Computed values

At the HSE06 hybrid DFT level, scandium replacing bismuth in paraguanajuatite (bismuth selenide) (remark: this method missed its lab check) shows a sole stable charge state of 0.00 e. According to ωB97M-V/C-PCM//B3LYP-D4, the aqueous oxidation of the Si-H bond of SiH(CH3)2-H (a cluster model of hydrogen-rich SiC or SiCO) by peracetic acid (concerted oxidation with 3 additional explicit waters, etchant concentration 1 mol L⁻¹) (remark: this method missed its lab check; probably too high, as this functional overestimates saddles with a long O-O bond) has a GTS − ΣG(isolated reactants) (25 °C, Si-O and H-O formed, Si-H and O-O cleaved, 2 H transferred) of 144.1 kJ/mol. At the r2SCAN meta-GGA level, an O atom (neighbours Ga at 1.88 Å (which has 5 O), In at 2.08 Å (5 O), In at 2.10 Å (6 O)) in In-Ga-Zn oxide (amorphous, 3:2:1 metal atomic ratio) (quenched structure 8, no defects) (remark: not checked against measurements; a learned potential made the glass) shows an O 1s binding energy shift without final-state effects, relative to the O average in the defect-free film of -0.44 eV. According to harmonic transition-state theory on r2SCAN+rVV10//rev-vdW-DF2, Ir(COD)(Cp)(ads) + O(ads) → Ir(cyclo[CH₂CH₂CHCHCH₂CHCHCH])(Cp)(ads) + OH(ads) on Ir(100) (cod: 1,5-cyclooctadiene) (remark: the same calculation in rev-vdW-DF2 missed its lab check on barriers) has a log10 of the site-normalized forward rate constant in s⁻¹ at unit coverages, 200 °C of -3.2, a log10 of the site-normalized forward rate constant in s⁻¹ at unit coverages, 300 °C of -0.4 and a log10 of the site-normalized forward rate constant in s⁻¹ at unit coverages, 400 °C of 1.5. According to PBEsol on rescaled r2SCAN geometries, a free-standing [100] NW (diameter 1.58 nm) of titanium trialuminide (space group I4/mmm) (D0_22, 48-atom repeat unit (Al₃₆Ti₁₂)) (remark: not checked against measurements) has a per-atom excess energy E_exc vs. bulk (0 K) of 0.538 eV atom⁻¹ and an excess energy normalized by the nominal surface area at 0 K of 2.18 J/m². According to r2SCAN+rVV10, the reaction Br* + H* → HBr(g) (recombinative desorption) at two top atoms that face each other across a trough (Si-Br and Ge-H) on otherwise H-covered Si(110) (1.25 nm² cell) (remark: its k-points omit Γ, so the gap may be too wide) has a vacuum-aligned highest occupied eigenvalue of the initial slab of -5.46 eV, a lowest unoccupied eigenvalue of the slab prior to the step (E_vac = 0) of -3.39 eV, a highest occupied orbital energy E_HOMO of the reacted slab (vacuum level at zero, any gaseous product desorbed) of -5.06 eV and a position of the reacted slab's lowest empty electronic state relative to E_vac after release of any product gas of -4.03 eV. At the r2SCAN meta-GGA level, oxygen vacancy with 2 incorporated hydrogen atoms near the interface of amorphous ZrO₂ on amorphous SiO₂ (within non-crystalline ZrO₂, 0.3 Å from interface no. 1) (remark: one site in one model; a metastable level in HSE06; the same calculation in HSE06 missed its lab check) shows a defect level (+1/0) above EV of a-ZrO₂ of 1.09 eV. At the r2SCAN+rVV10 level, GaN(10-10), with one F on each top Ga and one H on each top N, after adsorbing 1.0 HF per nm² (0.99 nm² cell) shows a number of severed backbonds in the slab cell of 0. According to r2SCAN+rVV10, GaEt3 adsorbed on bare β-Si3N4(0001) (intact molecule, surface coverage 0.67 nm^-2) (remark: partly dissociated, with a bond stretched by over 18%; the surface is metastable, as it has a lower form; at best metastable, as a reacted form is lower in r2SCAN+rVV10) has an E_def,surf of 1.04 eV, an E_def(adsorbate) of 4.03 eV, an interaction energy (E_int) of the distorted fragments, adsorbate and surface of -8.73 eV and a dispersion component of the adsorption energy from the nonlocal correlation functional of -0.67 eV. According to HSE06 + transition-state theory with a kT/h prefactor, a near-interface Si dangling bond with three C back-bonds at nitrided SiO₂ on polar-face 4H-SiC (0.7 Å into the 4H-SiC from interface 1, the Si face, (0001), of 4H-SiC against nitrided SiO2, total charge 0, reaction: Si-H → H in one of that atom's back bonds) (remark: one path at one site in one model; this method missed its lab check) has a log10 of the ZPE-corrected forward rate constant in s⁻¹ at 125 °C of -28.9 and a log10 of the ZPE-corrected forward rate constant in s⁻¹ at 400 °C of -11.6. According to r2SCAN meta-GGA, cadmium diffusing by the vacancy mechanism in rhodium (space group Fm-3m) (substituting for Rh, as a complex with a vacant Rh site) has a Q_Bader(Cd), lowest-energy state of 0.45 e, a Cd magnetic moment in the lowest-energy configuration of 0 μB, a defect relaxation volume in the ground state of 0.1 Å3 and a closest Cd-Rh contact in the lowest-energy structure of 2.69 Å. At the HSE06 on r2SCAN geometries level, an In atom (bonded to 5 O; 3.83 Å from the defect) at an O vacancy with one H 2.5 Å away (charge -1; as H on metal; the missing O was bonded to 2 In and 1 Ga; the metals nearest to the vacant site are In at 1.4 Å, Ga at 1.6 Å, In at 2.2 Å, In at 3.2 Å and In at 3.5 Å) in In-Ga-Zn oxide (amorphous, 10:1:1 metal atomic ratio) (remark: such values missed their lab check, which had only other elements; a learned potential made the glass; metals trap two of the electrons, and in HSE06 such forms are almost never as stable as charge +1) shows a ¹¹⁵In NQCC (C_Q) of 195 MHz. At the PBEsol (partly with r2SCAN force constants) + T-matrix and Boltzmann transport level, Mg on Sn's site in rutile SnO2 (space group P42/mnm) (charge -1, 1 unpaired electron, no free-carrier scattering, 1e20 defects/cm³, averaged over directions) (remark: the same calculation in r2SCAN missed its lab check on dopants that give free carriers; the defect's scattering is probably a little low; leaves out scattering by the defect's spin or reorientation; the change in the bonds probably reaches beyond the atoms calculated; sensitive to a small gap between the defect's levels) shows a reduction in lattice thermal conductivity at 300 K of 30 % and an extra thermal resistivity at T = 300 K of 11 m K/kW. At the HSE06 on r2SCAN geometries level, an H atom (neighbours In at 1.78 Å (which has 4 O), Zn at 1.94 Å (4 O), Ga at 2.11 Å (5 O); nearest O at 2.36 and 2.41 Å) at an O vacancy with one H 3.9 Å away (charge -1; as H on metal; the missing O was bonded to 1 In and 2 Ga; the metals nearest to the vacant site are In at 1.4 Å, Ga at 1.7 Å, Zn at 2.2 Å, Ga at 2.8 Å and Zn at 3.6 Å) in amorphous In-Ga-Zn oxide (In:Ga:Zn = 1:2:1) (remark: such values missed their lab check, which had only other elements; a learned potential made the glass; metals trap two of the electrons, and in HSE06 such forms are almost never as stable as charge +1; the sign means little, as η is near 1) shows a nuclear quadrupole coupling constant C_Q of ²H of 0.044 MHz and a quadrupolar asymmetry of 0.99. At the r2SCAN ΔSCF on r2SCAN+rVV10 geometries level, a C atom (bonded to 3 H and N; one of 8 alike) of intact adsorbed Sn(NMe2)4 on hydroxylated monoclinic HfO2(-111), with 2.3 terminal OH and 2.3 bridging OH per nm² (coverage 0.76 per nm²) (remark: not checked against measurements; at best metastable, as a reacted form is lower) shows a C 1s core-level shift relative to C bonded to 3 H and N in gas-phase Sn(NMe2)4 of -0.57 eV, an initial-state C 1s binding-energy shift vs. C bound to 3 H and N in gas-phase TDMASn of 0.28 eV and a screening contribution to the C 1s binding-energy shift relative to C bonded to 3 H and N in tetrakis(dimethylamido)tin vapour of -0.85 eV. At the r2SCAN ΔSCF on HSE06 geometries level, a Si atom (bonded to 1 O at 1.64 Å and 3 Si at 2.34 to 2.38 Å; 3.2 Å from the defect's centre; 1.0 Å into the Si from the interface) at interstitial H (charge +1; 1.7 Å into the Si from the interface) in a stack of SiO₂/Si(110) interface (remark: atoms' shifts narrowly missed their lab check; one small model of the interface; the frozen core made Si's shifts 12% too large in test molecules) shows a BE(Si 2p) − mean BE(Si 2p inside defect-free Si) of 1.46 eV.